Calculated properties

Within r2SCAN ΔSCF on r2SCAN+rVV10 geometries, a surface Ru atom (bonded to H, 6 Al and 4 Ru; 0.1 Å above the adsorbate-free surface's top heavy atom; one of 2 alike) beside reacted SiH3(NiPr2) (split into C6H15NSi (on Al and Ru) and 2 × H (on Ru)) on bare RuAl(110) (coverage 1.00 per nm²) (remark: its lab check passed, but had no case like this; its calibration, in a metal, may not carry over; other products may be lower) is found to have a core-level Ru 3d5/2 binding energy (from the Fermi level, calibrated to one measured line) of 278.66 eV.